Calculated properties

| Formula | Theory | Result |
|---|---|---|
| TiSi₂ (001) [Fddd]/Mg (0001) interface | r2SCAN+rVV10 | work of separation per unit area 1.66 J/m2; shortest interfacial contact distance 2.61 Å; ΔΦ (TiSi₂ relative to Mg) -0.284 eV |
| Sn (110)/ZrTe₅ (010) interface, coincidence cell 2 | r2SCAN+rVV10 | work of separation per unit area 0.413 J/m2; shortest interfacial contact distance 2.88 Å; ΔΦ (Sn relative to ZrTe₅) -0.198 eV |
| FeAs₂ (010)/hexagonal CdS (101̄0) interface | r2SCAN+rVV10 | work of separation per unit area 0.685 J/m2; shortest interfacial contact distance 2.38 Å; interface dipole 0.108 eV |
| InGaP₂ (112) [zincblende (110)]/DyNiSb (110) interface | r2SCAN+rVV10 | work of separation per unit area 1.51 J/m2; shortest interfacial contact distance 2.22 Å; interface dipole 1.09 eV |
| InSb (110)/HgF₂ (110) interface | r2SCAN+rVV10 | work of separation per unit area 1.57 J/m2; shortest interfacial contact distance 1.99 Å; interface dipole -0.762 eV |
| NbFeSb (110)/Ag₂SeO₄ (011) interface | r2SCAN+rVV10 | work of separation per unit area 2.54 J/m2; shortest interfacial contact distance 1.97 Å; interface dipole -1.29 eV |
| P-3m1 La2O2Se(0001) on P-3m1 La2O3(0001) | r2SCAN+rVV10 | work of separation per unit area 1.88 J/m2; shortest interfacial contact distance 2.45 Å; interface dipole 0.121 eV |
| Mg (101̄0)/Co₂B (101) interface | r2SCAN+rVV10 | work of separation per unit area 2.74 J/m2; shortest interfacial contact distance 2.26 Å; ΔΦ (Mg relative to Co₂B) -0.873 eV |
| SiO₂ (001) [P4₁2₁2]/rhombohedral InSe (0001) interface | r2SCAN+rVV10 | work of separation per unit area 0.645 J/m2; shortest interfacial contact distance 2.09 Å; interface dipole 2.40 eV |
| C2/c Ba2ZnO3(010) on Pm-3m BaSnO3(110), fit 2 | r2SCAN+rVV10 | work of separation per unit area 0.674 J/m2; shortest interfacial contact distance 2.56 Å; interface dipole -1.97 eV |
| NaBr (100)/Ca₄Bi₂O (001) interface | r2SCAN+rVV10 | work of separation per unit area 0.304 J/m2; shortest interfacial contact distance 3.09 Å; interface dipole -0.705 eV |
| LaLuO₃ (100)/cubic La₂O₃ (110) interface | r2SCAN+rVV10 | work of separation per unit area 1.65 J/m2; shortest interfacial contact distance 2.17 Å; interface dipole 1.18 eV |